First-principles data

| compound | case | theory | remark | optical (vertical) transition level ε$_{opt}$(+2→+1) with respect to the valence band maximum of amorphous HfO$_{2}$ [eV] | relaxation energy after the vertical transition from charge +2 to +1 [eV] | optical (vertical) transition level ε$_{opt}$(+1→+2) with respect to the valence band maximum of amorphous HfO$_{2}$ [eV] | relaxation energy after the vertical transition from charge +1 to +2 [eV] | mass-weighted structural difference between the equilibrium geometries in charge states +2 and +1 [amu^½ Å] |
|---|---|---|---|---|---|---|---|---|
| missing O atom near the interface of amorphous HfO$_{2}$ with amorphous Al$_{2}$O$_{3}$ | 5.0 Å into the amorphous Al2O3 from interface 1, at a site bonded to 3 Al | HSE06 | one site in one model; a metastable level; includes a wider rearrangement of the stack; a lower state of another sort isn't counted; not converged with the cell's size; an unsure charge correction; a lower structure may be missing; this method missed its lab check; includes rebonding | 5.35 | 1.51 | 1.62 | 2.22 | 5.7 |